Computed values

LiPtH in P-6m2 by r2SCAN => mass per unit volume 11.09 g/cc, decomposition energy ΔEd (compound minus competing phases) 54 meV atom⁻¹, atomization energy per atom 3.67 eV per atom, electronic DOS g(EF) 0.18 per eV per atom
Ga2MgTe4 in I-4, tetragonal by r2SCAN => mass per unit volume 4.90 g/cc, atomization energy per atom 2.95 eV per atom
ScZn3P3 in R3m by r2SCAN => mass per unit volume 4.36 g/cc, decomposition energy ΔEd (compound minus competing phases) 15 meV atom⁻¹, atomization energy per atom 3.32 eV per atom
Ba2Mn2SbAsF2 in P4/nmm by r2SCAN => mass per unit volume 5.52 g/cc, decomposition energy ΔEd (compound minus competing phases) 7 meV atom⁻¹, atomization energy per atom 4.36 eV per atom
AlAgS2 in P3m1, trigonal by r2SCAN+rVV10 => mass per unit volume 4.56 g/cc, decomposition energy ΔEd (compound minus competing phases) 53 meV atom⁻¹, atomization energy per atom 4.11 eV per atom [observed: AlAgS2 (chalcopyrite, I-42d): density = 3.94 g/cm³]
Pd5LiSe in P4/mmm, tetragonal by r2SCAN => mass per unit volume 9.42 g/cc, decomposition energy ΔEd (compound minus competing phases) 91 meV atom⁻¹, atomization energy per atom 3.79 eV per atom, electronic DOS g(EF) 0.37 per eV per atom
SnLi in I4/mmm, tetragonal by r2SCAN => mass per unit volume 5.15 g/cc, atomization energy per atom 2.72 eV per atom, electronic DOS g(EF) 0.357 per eV per atom
Rh6ZrSi4 in P-6m2, hexagonal by r2SCAN => mass per unit volume 8.81 g/cc, decomposition energy ΔEd (compound minus competing phases) -25 meV atom⁻¹, atomization energy per atom 6.15 eV per atom, electronic DOS g(EF) 0.34 per eV per atom
CaCl2 in R-3m, rhombohedral by r2SCAN+rVV10 => mass per unit volume 2.25 g/cc, atomization energy per atom 4.39 eV per atom [observed: CaCl2 (Pnnm): cohesive energy = 290.7 kcal/mol, or 4.202 eV per atom; CaCl2 (hydrophilite, Pnnm): density = 2.152 g/cm³ (given as specific gravity)]
zinc-blende GeSi in F-43m by r2SCAN+rVV10 => mass per unit volume 3.95 g/cc, decomposition energy ΔEd (compound minus competing phases) 13 meV atom⁻¹, atomization energy per atom 4.43 eV per atom
ZnNa4PBr3 in P6_3/mmc, hexagonal by r2SCAN => mass per unit volume 3.32 g/cc, decomposition energy ΔEd (compound minus competing phases) 10 meV atom⁻¹, atomization energy per atom 2.84 eV per atom
Li3MgPd2Ge2 in R-3m by r2SCAN => mass per unit volume 5.67 g/cc, decomposition energy ΔEd (compound minus competing phases) 39 meV atom⁻¹, atomization energy per atom 3.31 eV per atom, electronic DOS g(EF) 0.37 per eV per atom
KPS3 in R3c, rhombohedral by r2SCAN+rVV10 => mass per unit volume 1.99 g/cc, decomposition energy ΔEd (compound minus competing phases) 85 meV atom⁻¹, atomization energy per atom 3.45 eV per atom
Na2LiAlF6 in Fm-3m by r2SCAN+rVV10 => mass per unit volume 3.11 g/cc, decomposition energy ΔEd (compound minus competing phases) 28 meV atom⁻¹, atomization energy per atom 4.74 eV per atom
GaLi3F6 in Cm, monoclinic by r2SCAN => mass per unit volume 3.33 g/cc, atomization energy per atom 4.34 eV per atom
LaSeF in P6_3/mmc, hexagonal by r2SCAN => mass per unit volume 6.18 g/cc, decomposition energy ΔEd (compound minus competing phases) -19 meV atom⁻¹, atomization energy per atom 5.79 eV per atom
ThSn2O6 in C2/m by r2SCAN => mass per unit volume 7.21 g/cc, atomization energy per atom 5.84 eV per atom
Hg2LiNaAs2 in P-3m1, trigonal by r2SCAN => mass per unit volume 7.08 g/cc, decomposition energy ΔEd (compound minus competing phases) 61 meV atom⁻¹, atomization energy per atom 1.86 eV per atom, electronic DOS g(EF) 0.04 per eV per atom
AlCoLiSi in F-43m, cubic by r2SCAN => mass per unit volume 4.44 g/cc, decomposition energy ΔEd (compound minus competing phases) 64 meV atom⁻¹, atomization energy per atom 3.98 eV per atom, electronic DOS g(EF) 0.31 per eV per atom
V2Tl4O7 in R-3m, rhombohedral by r2SCAN => mass per unit volume 5.72 g/cc, decomposition energy ΔEd (compound minus competing phases) 58 meV atom⁻¹, atomization energy per atom 4.70 eV per atom [observed: V2Tl4O7 (phase not stated): density = 8.21 g/cm³ (292 K)]
KGeSiH in P3m1 by r2SCAN => mass per unit volume 2.81 g/cc, atomization energy per atom 3.08 eV per atom
Cu4NaS4 in P-3m1, trigonal by r2SCAN => mass per unit volume 4.46 g/cc, decomposition energy ΔEd (compound minus competing phases) 8 meV atom⁻¹, atomization energy per atom 3.64 eV per atom, electronic DOS g(EF) 0.24 per eV per atom
SnNbTa in Cmcm, orthorhombic by r2SCAN => mass per unit volume 11.48 g/cc, decomposition energy ΔEd (compound minus competing phases) 33 meV atom⁻¹, atomization energy per atom 5.95 eV per atom, electronic DOS g(EF) 0.52 per eV per atom
Ni4Ca3As4 in P-6m2, hexagonal by r2SCAN => mass per unit volume 4.76 g/cc, decomposition energy ΔEd (compound minus competing phases) 203 meV atom⁻¹, atomization energy per atom 3.93 eV per atom, electronic DOS g(EF) 0.84 per eV per atom